DFT results

Formula  Symmetry  System  Theory  Remark  Result  experiment
L12 MnPt3  Pm-3m  Ga substituting for Mn, 1 in 8  HSE  -  density of states within about 0.4 eV of the Fermi energy 0.509 states/eV per atom; spin polarisation near the Fermi level 8.85 %; M_tot per cell 35.72 μB; highest spin magnetic moment among all atomic sites 4.354 μB  -
Cu3Au-type VPt3  -  -  r2SCAN+SOC  -  density of states within about 0.4 eV of the Fermi energy 0.886 states/eV per atom; highest spin magnetic moment among all atomic sites 1.686 μB; maximum absolute local orbital moment 0.051 μB  VPt3 (phase not stated): ordered moment = 1 μB (for V, 1.7 K, atomically ordered)
HfTi3N (hafnium titanium nitride)  Amm2  -  r2SCAN+rVV10+SOC  -  density of states within about 0.4 eV of the Fermi energy 0.759 states/eV per atom  -
Rh3CoAl4  P4/mmm  Ga substituting for Al (8-fold site), 1 in 16  r²SCAN  -  density of states within about 0.4 eV of the Fermi energy 0.251 states/eV per atom; spin polarisation near the Fermi level 24.48 %; M_tot per cell 1.871 μB; highest spin magnetic moment among all atomic sites 0.669 μB  -
PtAgGa2  Pmc21  -  GGA-PBEsol  doubtful  density of states within about 0.4 eV of the Fermi energy 0.256 states/eV per atom  -
Ta4MoSi3C8  P3m1  -  HSE  -  density of states within about 0.4 eV of the Fermi energy 0.330 states/eV per atom  -
Ag3Pd3InSb (silver palladium indium antimonide)  Imm2  -  r²SCAN  -  density of states within about 0.4 eV of the Fermi energy 0.364 states/eV per atom  -
SrCu2Si2 (strontium copper silicide)  I4/mmm  Ag incorporated on the Cu sublattice, 1 of 10 replaced  HSE  -  density of states within about 0.4 eV of the Fermi energy 0.272 states/eV per atom  -
Hf3Ge2 (hafnium germanide)  P4/mbm  La incorporated on the Hf sublattice (4-fold site), 1 of 18 replaced  r²SCAN  -  density of states within about 0.4 eV of the Fermi energy 0.602 states/eV per atom  -
Zr2PdSb3 (zirconium palladium antimonide)  P-4m2  neutral vacant Sb site (5-fold site), calculated in a cell of 24 atoms  r²SCAN  -  density of states within about 0.4 eV of the Fermi energy 0.509 states/eV per atom  -
Sn3Si5  P3m1  -  DFT-LDA  -  density of states within about 0.4 eV of the Fermi energy 0.209 states/eV per atom  -
Pt7Ni intermetallic  Fm-3m  -  r²SCAN  doubtful: the cells may be in different spin or electronic states, so their differences needn't come from the stated change  density of states within about 0.4 eV of the Fermi energy 1.266 states/eV per atom; spin polarisation near the Fermi level -29.38 %; highest spin magnetic moment among all atomic sites 1.129 μB  -